{"compound": "TiZrPtS6", "system": "two-dimensional structure", "method": "hybrid DFT (HSE06)", "theoretical minimum direct band gap [eV]": 1.958}
{"compound": "PtSn3S8", "space_group": "No. 166", "system": "ε_biax = -0.8% in the (0001) plane", "method": "vdW-DF", "E(ε) − E(0) [meV/atom]": 0.812, "mean in-plane stress (negative in compression) [GPa]": -0.673}
{"compound": "Na2Zn2O3", "space_group": "P21/c", "system": "-3.6% biaxial strain in the (100) plane", "method": "mBJ", "theoretical minimum direct band gap [eV]": 3.275}
{"compound": "Ga4AsSb3", "space_group": "R3m", "system": "+3% biaxial strain in the (0001) plane", "method": "MACE-MPA-0+D3(BJ) (machine-learned potential)", "cell volume per atom [Å³/atom]": 28.4}
{"compound": "WHfEuAgO6", "space_group": "No. 216", "system": "with the lattice vectors of NaEuHfWO6", "method": "DFT (PBEsol)", "remark": "doubtful", "N(E) within ~0.2 eV of EF [states/eV per atom]": 0.358, "spin polarization near the Fermi level [%]": 29.55}
{"compound": "Y3GaN4", "space_group": "No. 215", "method": "DFT (PBE)", "cell volume per atom [Å³/atom]": 16.6}
{"compound": "ordered AlP0.5As0.5", "space_group": "No. 156", "method": "mBJ", "theoretical minimum direct band gap [eV]": 2.645}
{"compound": "LiAlF4", "space_group": "Cmmm", "method": "MS2", "hole effective mass mh* harmonically averaged over directions [mₑ]": 3.295}